First-principles data

| Crystal | Symmetry | Theory | Result |
|---|---|---|---|
| Zn2Ti3Sc2 | R3m | DFT (r2SCAN) | number of electrons in occupied 3d states per Sc atom 2.1; band center ε_3d − EF of occupied Sc states -1.47 eV; number of electrons in occupied 3d states per Ti atom 3.0; band center ε_3d − EF of occupied Ti states -1.27 eV; number of electrons in occupied 3d states per Zn atom 9.9; band center ε_3d − EF of occupied Zn states -7.32 eV |
| MgAuZn | I4mm | DFT (r2SCAN) | number of electrons in occupied 5d states per Au atom 9.8; band center ε_5d − EF of occupied Au states -5.11 eV; number of electrons in occupied 3d states per Zn atom 10; band center ε_3d − EF of occupied Zn states -7.71 eV |
| C4H6CoO6 | P2_1/c | r²SCAN+U+rVV10 | number of electrons in occupied 3d states per Co atom 7.2; occupied Co 3d band center relative to the valence band maximum -2.11 eV; number of electrons in occupied 1s states per H atom 0.5; occupied H 1s band center relative to the valence band maximum -5.68 eV; number of electrons in occupied 2p states per C atom 2.2; occupied C 2p band center relative to the valence band maximum -5.95 eV |
| Ni5AlSi2 | Pbam | DFT (r2SCAN) | number of electrons in occupied 3d states per Ni atom 8.9; band center ε_3d − EF of occupied Ni states -2.44 eV; number of electrons in occupied 3p states per Al atom 2.5; band center ε_3p − EF of occupied Al states -5.16 eV; number of electrons in occupied 3p states per Si atom 3.0; band center ε_3p − EF of occupied Si states -5.16 eV |
| YCo3Ga2 | P6/mmm | DFT (r2SCAN) | number of electrons in occupied 4d states per Y atom 2.2; band center ε_4d − EF of occupied Y states -2.71 eV; number of electrons in occupied 3d states per Co atom 7.8; band center ε_3d − EF of occupied Co states -2.35 eV; number of electrons in occupied 4s states per Ga atom 1.1; band center ε_4s − EF of occupied Ga states -7.31 eV |
| In2Zn3La2 | C2/m | DFT (r2SCAN) | number of electrons in occupied 5s states per In atom 1.3; band center ε_5s − EF of occupied In states -5.41 eV; number of electrons in occupied 5p states per In atom 2.6; band center ε_5p − EF of occupied In states -2.00 eV |
| IrNi2 | Immm | DFT (r2SCAN) | number of electrons in occupied 3d states per Ni atom 8.7; band center ε_3d − EF of occupied Ni states -2.28 eV; number of electrons in occupied 5d states per Ir atom 8.0; band center ε_5d − EF of occupied Ir states -3.57 eV |
| LaBaB12 | P4/mmm | DFT (r2SCAN) | number of electrons in occupied 2p states per B atom 2.5; band center ε_2p − EF of occupied B states -5.31 eV |